Calculated properties

We ran r2SCAN on r2SCAN+rVV10 geometries on a surface O atom (bonded to Si, and to Al of the adsorbate; 0.6 Å below the adsorbate-free surface's top heavy atom; one of 2 alike) beside the adsorbed product of the step O-H* + O-AlBr2* → (O)2AlBr* + HBr (earlier: AlBr3 monomer binds at O-H and loses Br as HBr) on am-SiO2 with a surface OH concentration of 4.1 per nm² (coverage 0.69 per nm²) (remark: one small patch, and a learned potential made the glass; the surface is metastable, as it has a lower form; the product may have lower forms) and found that its ground-state QTAIM charge of O is -1.61 e, its final-state partial charge on O from Bader analysis, including the charge of the core hole is -0.89 e and its initial-state O 1s CLS range over like atoms (max − min) is 0.19 eV.

When a pair made of a Lu dopant on a Hf site and a Sn dopant on a Hf site in monoclinic HfO2 [P21/c, #14] (charge -1) is calculated with DFT (r2SCAN), the q_Bader(O) for one atom 0.7 Å from the defect center is -1.31 e, the q_Bader(O) for one atom 2.3 Å from the defect center is -1.31 e, the q_Bader(O) for one atom 2.4 Å from the defect center is -1.30 e, the q_Bader(O) for one atom 2.5 Å from the defect center is -1.37 e, the q_Bader(Hf) for one atom 2.8 Å from the defect center is 2.65 e and the mean Bader charge on 2 O atoms at 3.0 Å from the defect centre is -1.33 e.

We ran r2SCAN on r2SCAN+rVV10 geometries on a surface O atom (bonded to 2 Zr, and to Ga of the adsorbate; level with the adsorbate-free surface's top heavy atom) beside intact adsorbed GaEt3 on bare monoclinic ZrO2(-111) (coverage 0.75 per nm²) and found that its ground-state QTAIM charge of O is -1.28 e and its final-state partial charge on O from Bader analysis, including the charge of the core hole is -0.80 e.

We ran r2SCAN on r2SCAN+rVV10 geometries on a surface O atom (bonded to 2 Al, and to V of the adsorbate; accepting an H bond from O; 0.1 Å above the adsorbate-free surface's top heavy atom) beside the adsorbed product of the step O-H* + VO(OiPr)3 → O-VO(OiPr)2* + iPrOH on hydroxylated α-Al2O3(0001) termination with 15.3 μ-OH/nm² (coverage 0.73 per nm²) (remark: the product may have lower forms) and found that its ground-state QTAIM charge of O is -1.26 e and its final-state partial charge on O from Bader analysis, including the charge of the core hole is -0.80 e.